Neutral antisite gallium on the yttrium sublattice (Ga_Y) in Mg3Y3CuZnGa in P3 (cell size N_atoms = 27) was studied in r2SCAN meta-GGA, where its mean radial displacement of the defect's first coordination shell (positive outward) equals -0.022 Å and its largest displacement of a host atom equals 0.170 Å. Within r2SCAN meta-GGA, a neutral oxygen vacancy (V_O) (site 3 of 3) in Sc6O5 in C2/m (cell size N_atoms = 33) is found to have a mean radial displacement of the defect's first coordination shell (positive outward) of 0.029 Å and a largest displacement of a host atom of 0.064 Å. Within r2SCAN meta-GGA, a neutral manganese vacancy (V_Mn) (site 2 of 2) in Mn4AuC2As in P-6m2 (cell size N_atoms = 32) is found to have a mean radial displacement of the defect's first coordination shell (positive outward) of 0.064 Å and a largest displacement of a host atom of 0.132 Å. A neutral Cu vacancy (6-fold site) in Zr2Cu2P3 in P-1 (28-atom cell) was studied in r2SCAN meta-GGA, where its mean radial displacement of the defect's first coordination shell (positive outward) equals -0.049 Å and its largest displacement of a host atom equals 0.101 Å. A neutral vanadium vacancy (Vac_V) (site 5 of 5) in V14MoIr in P4/mmm (cell size N_atoms = 32) was studied in r2SCAN meta-GGA, where its mean radial displacement of the defect's first coordination shell (positive outward) equals -0.097 Å and its largest displacement of a host atom equals 0.127 Å. A neutral Zr-on-Hf antisite in HfZrO4 in I41/a (24-atom cell) was studied in DFT (PBEsol), where its mean radial displacement of the defect's first coordination shell (positive outward) equals 0.016 Å and its largest displacement of a host atom equals 0.017 Å. Within r2SCAN meta-GGA, a neutral Zr vacancy in Hf2Zr2Al3 in Cmmm (28-atom cell) is found to have a mean radial displacement of the defect's first coordination shell (positive outward) of 0.023 Å and a largest displacement of a host atom of 0.096 Å. Neutral antisite germanium on the silicon sublattice (Ge_Si) (site 7 of 7) in Ti3WGeSi7 in P2 (cell size N_atoms = 36) was studied in r2SCAN meta-GGA, where its mean radial displacement of the defect's first coordination shell (positive outward) equals 0.025 Å and its largest displacement of a host atom equals 0.043 Å. Neutral antisite scandium on the indium sublattice (Sc_In) (site 1 of 2) in ScIn2AlN4 in P3m1 (cell size N_atoms = 32) was studied in r2SCAN meta-GGA, where its mean radial displacement of the defect's first coordination shell (positive outward) equals -0.050 Å and its largest displacement of a host atom equals 0.053 Å. Within r2SCAN meta-GGA, a neutral Pb vacancy in PbSn2Te3 in Immm (30-atom cell) is found to have a mean radial displacement of the defect's first coordination shell (positive outward) of -0.029 Å and a largest displacement of a host atom of 0.219 Å. Within DFT (PBEsol), a neutral oxygen vacancy (V_O) in GdNi2O4 in I41/a (cell size N_atoms = 28) is found to have a mean radial displacement of the defect's first coordination shell (positive outward) of -0.019 Å and a largest displacement of a host atom of 0.202 Å. A neutral germanium vacancy (V_Ge) (site 3 of 3) in Ge3Si in P21/m (cell size N_atoms = 32) was studied in r2SCAN meta-GGA, where its mean radial displacement of the defect's first coordination shell (positive outward) equals -0.320 Å and its largest displacement of a host atom equals 0.329 Å. A neutral Ga vacancy (5-fold site) in BaGa3Al4 in P4/mmm (32-atom cell) was studied in r2SCAN meta-GGA, where its mean radial displacement of the defect's first coordination shell (positive outward) equals -0.185 Å and its largest displacement of a host atom equals 0.217 Å. Within r2SCAN meta-GGA, neutral antisite calcium on the platinum sublattice (Ca_Pt) (site 3 of 4) in Ca2HfPt7P3 in I-4m2 (cell size N_atoms = 26) (remark: doubtful: the result may have an error that comes from the set-up or the analysis) is found to have a mean radial displacement of the defect's first coordination shell (positive outward) of 0.208 Å. Within r2SCAN meta-GGA, a neutral yttrium vacancy (V_Y) in YPt5As in P4/mmm (cell size N_atoms = 28) is found to have a mean radial displacement of the defect's first coordination shell (positive outward) of -0.084 Å and a largest displacement of a host atom of 0.102 Å. Within r2SCAN meta-GGA, neutral antisite antimony on the indium sublattice (Sb_In) (3-fold site) in InAlNSb in P3m1 (cell size N_atoms = 32) is found to have a mean radial displacement of the defect's first coordination shell (positive outward) of 0.077 Å and a largest displacement of a host atom of 0.080 Å. Within r²SCAN+D3(BJ), a neutral tantalum vacancy (V_Ta) (next to 3 S and 3 Se) in TaMoSSe3 in P3m1 (cell size N_atoms = 48) is found to have a mean radial displacement of the defect's first coordination shell (positive outward) of 0.072 Å and a largest displacement of a host atom of 0.551 Å. Within r2SCAN meta-GGA, a neutral Ga vacancy (site 2 of 3) in Ga3AlNAs3 in Pm (32-atom cell) is found to have a mean radial displacement of the defect's first coordination shell (positive outward) of -0.313 Å and a largest displacement of a host atom of 0.416 Å. A neutral oxygen vacancy (V_O) (3-fold site) in MgRh2BiO6 in R3 (cell size N_atoms = 40) was studied in r2SCAN meta-GGA, where its mean radial displacement of the defect's first coordination shell (positive outward) equals 0.080 Å and its largest displacement of a host atom equals 0.272 Å. Within r2SCAN meta-GGA, a neutral Al vacancy (site 1 of 3) in ScAlN2 in Pmm2 (48-atom cell) is found to have a mean radial displacement of the defect's first coordination shell (positive outward) of 0.204 Å and a largest displacement of a host atom of 0.249 Å. Within DFT (PBEsol), neutral antisite arsenic on the gallium sublattice (As_Ga) in GaAl4P4As in R3m (cell size N_atoms = 70) is found to have a mean radial displacement of the defect's first coordination shell (positive outward) of 0.135 Å and a largest displacement of a host atom of 0.142 Å. Within r²SCAN+D3(BJ), a neutral selenium vacancy (V_Se) (site 2 of 4) in Zr2TiS2Se4 in P3m1 (cell size N_atoms = 36) is found to have a mean radial displacement of the defect's first coordination shell (positive outward) of 0.041 Å and a largest displacement of a host atom of 0.043 Å. A neutral titanium vacancy (V_Ti) in Ti2RuRh in Fm-3m (cell size N_atoms = 32) was studied in r2SCAN meta-GGA, where its mean radial displacement of the defect's first coordination shell (positive outward) equals 0.013 Å and its largest displacement of a host atom equals 0.094 Å. Neutral antisite cobalt on the silver sublattice (Co_Ag) (next to 6 Ag, 3 Co and 3 Cu) in Co2Ag2Cu in R3m (cell size N_atoms = 35) was studied in r2SCAN meta-GGA, where its mean radial displacement of the defect's first coordination shell (positive outward) equals -0.031 Å and its largest displacement of a host atom equals 0.061 Å. Within r2SCAN meta-GGA, a neutral aluminum vacancy (V_Al) in SrMg6Al2 in P4/mmm (cell size N_atoms = 72) is found to have a mean radial displacement of the defect's first coordination shell (positive outward) of 0.017 Å and a largest displacement of a host atom of 0.071 Å. Within DFT (PBEsol), a neutral zinc vacancy (Vac_Zn) in VCo5Zn2 in I4/mmm (cell size N_atoms = 32) is found to have a mean radial displacement of the defect's first coordination shell (positive outward) of -0.042 Å and a largest displacement of a host atom of 0.107 Å. Neutral antisite copper on the hafnium sublattice (Cu_Hf) in Cu2HfSSe2 in P-1 (cell size N_atoms = 24) was studied in r2SCAN meta-GGA, where its mean radial displacement of the defect's first coordination shell (positive outward) equals -0.003 Å and its largest displacement of a host atom equals 0.410 Å. A neutral palladium vacancy (Vac_Pd) (site 4 of 4) in Ti2VPd9 in P4/mmm (cell size N_atoms = 48) was studied in r2SCAN meta-GGA, where its mean radial displacement of the defect's first coordination shell (positive outward) equals -0.051 Å and its largest displacement of a host atom equals 0.081 Å. Within r2SCAN meta-GGA, a neutral palladium vacancy (V_Pd) in Li2PdTeO6 in R3 (cell size N_atoms = 40) is found to have a mean radial displacement of the defect's first coordination shell (positive outward) of 0.214 Å and a largest displacement of a host atom of 0.771 Å. A neutral gold vacancy (V_Au) (site 3 of 5) in Au12Ag3Cu in P4/mmm (cell size N_atoms = 32) was studied in r2SCAN meta-GGA, where its mean radial displacement of the defect's first coordination shell (positive outward) equals -0.033 Å and its largest displacement of a host atom equals 0.056 Å. Neutral antisite indium on the antimony sublattice (In_Sb) (next to 2 Ga and 2 In) in InGaAsSb in Cm (cell size N_atoms = 36) was studied in r2SCAN meta-GGA, where its mean radial displacement of the defect's first coordination shell (positive outward) equals -0.033 Å and its largest displacement of a host atom equals 0.252 Å. Within r2SCAN meta-GGA, a neutral phosphorus vacancy (V_P) (site 6 of 6) in TaWMoP3 in Pmm2 (cell size N_atoms = 48) is found to have a mean radial displacement of the defect's first coordination shell (positive outward) of 0.026 Å and a largest displacement of a host atom of 0.085 Å.